{"compound": "CeTiGe", "space_group": "#129", "method": "LDA", "net magnetization [Bohr magnetons per atom]": 0.00}
{"compound": "Pt2PdNi6", "space_group": "#136", "method": "optPBE-vdW", "net magnetization [Bohr magnetons per atom]": 0.55}